Calculated properties

An O atom (bonded to 2 In and 2 Zn at 1.96 to 2.21 Å) in amorphous In-Ga-Zn oxide (In:Ga:Zn = 3:1:2) (defect-free, quenched sample 1) was studied in LAK on r²SCAN geometries (remark: such values missed their lab check; a learned potential made the glass; the sign means little, as η is near 1), where its NQCC C_Q for ¹⁷O equals 2.28 MHz.
Within ωB97M(2)//PBE0-D3(BJ), the gas-phase reaction Co(acac)3 + H2 → CoH(acac)2 + Hacac (acac: acetylacetonato) (remark: not checked against measurements; oxidative addition wasn't searched) is found to have an enthalpy of activation at 298 K (one step, relative to separated reactants) of 185.4 kJ/mol.